Simulation summary

[LDA] rutile TiO2 with 2 Al for Ti and 1 O vacancy in 16 formula units, one quasi-random cell, stress-free, space group Cm, the ideal rutile cell's axes a ≤ b (remark: the same calculation in PBEsol on the r2SCAN+rVV10 structure missed its lab check): optical permittivity along a = 6.41, optical permittivity along b = 6.41, optical permittivity along c = 7.54
[PBEsol on r2SCAN+rVV10 geometries] Ti-site-substituted SrTiO3 in the perovskite structure (2 Sn per 8 f.u.), one quasi-random cell, stress-free, space group Cmc21, pseudocubic axes a ≤ b ≤ c (remark: this method missed its lab check; its symmetry isn't settled): optical permittivity along a = 5.45, optical permittivity along b = 5.56, optical permittivity along c = 5.56
[GGA-PBEsol] LaGaO3 perovskite, stress-free, space group Pnma, pseudocubic axes a ≤ b ≤ c (remark: the same calculation in PBEsol on the r2SCAN+rVV10 structure missed its lab check): optical permittivity along a = 5.00, optical permittivity along b = 5.09, optical permittivity along c = 5.09
[PBEsol on r2SCAN+rVV10 geometries] rutile TiO2 with 2 Ga for Ti and 1 O vacancy in 8 formula units, lowest arrangement found, (110) film clamped to the lattice of RuO2, space group P1, the ideal rutile cell's axes a ≤ b (remark: this method missed its lab check; for one orientation of the dopants): optical permittivity along a = 6.16, optical permittivity along b = 6.30, optical permittivity along c = 7.01
[LDA] rutile (001) TiO2/HfO2 SL, 3 and 3 cation planes in turn, stress-free, space group Amm2, the ideal rutile cell's axes a ≤ b (remark: the same calculation in PBEsol on the r2SCAN+rVV10 structure missed its lab check; functionals give different space groups): optical permittivity along a = 5.82, optical permittivity along b = 5.82, optical permittivity along c = 6.59
[GGA-PBEsol] perovskite SrHfO3 with 1 Mg for Hf and 1 O vacancy in 8 formula units, lowest arrangement found, stress-free, space group P1, pseudocubic axes a ≤ b ≤ c (remark: the same calculation in PBEsol on the r2SCAN+rVV10 structure missed its lab check): optical permittivity along a = 4.28, optical permittivity along b = 4.31, optical permittivity along c = 4.30
[LDA] Sr-site-substituted SrTiO3 in the perovskite structure (5 Ca per 8 f.u.), one quasi-random cell, stress-free, space group Pm, pseudocubic axes a ≤ b ≤ c (remark: the same calculation in PBEsol on the r2SCAN+rVV10 structure missed its lab check): optical permittivity along a = 6.30, optical permittivity along b = 6.23, optical permittivity along c = 6.27
[PBEsol on r2SCAN+rVV10 geometries] a (001) superlattice of rutile TiO2 and GeO2, 2 and 2 cation planes in turn, stress-free, space group P-421m, the ideal rutile cell's axes a ≤ b (remark: this method missed its lab check): optical permittivity along a = 5.93, optical permittivity along b = 5.93, optical permittivity along c = 6.66
[GGA-PBEsol] rutile-phase TiO2 with 1 substitutional Ge on the Ti sublattice per 8-formula-unit supercell, stress-free, space group C2/m, the ideal rutile cell's axes a ≤ b (remark: the same calculation in PBEsol on the r2SCAN+rVV10 structure missed its lab check): optical permittivity along a = 6.76, optical permittivity along b = 6.76, optical permittivity along c = 8.14
[LDA] perovskite SrHfO3 supercell of 8 formula units with 1 Hf replaced by Sc and another 1 by Nb, lowest arrangement found, stress-free, space group P-1, pseudocubic axes a ≤ b ≤ c (remark: the same calculation in PBEsol on the r2SCAN+rVV10 structure missed its lab check): optical permittivity along a = 4.58, optical permittivity along b = 4.61, optical permittivity along c = 4.62
[PBEsol on r2SCAN+rVV10 geometries] Ba-site-substituted BaTiO3 in the perovskite structure (3 Ca per 8 f.u.), one quasi-random cell, stress-free, space group Pmm2, pseudocubic axes a ≤ b ≤ c (remark: this method missed its lab check): optical permittivity along a = 6.16, optical permittivity along b = 6.17, optical permittivity along c = 5.45
[LDA] BaSnO3 perovskite, (001) film at +1% biaxial strain, space group Fmmm, pseudocubic axes a ≤ b (remark: the same calculation in PBEsol on the r2SCAN+rVV10 structure missed its lab check; its symmetry isn't settled): optical permittivity along a = 4.88, optical permittivity along b = 4.89, optical permittivity along c = 4.85